ZrTiPd₂Cu₂In₂ (No. 115) by DFT-r2SCAN → volume 16.4 Å³ per atom
cubic calcium hexafluorozirconate, +0.8% biaxial strain in the (001) plane by AM05 → volume 19.4 Å³ per atom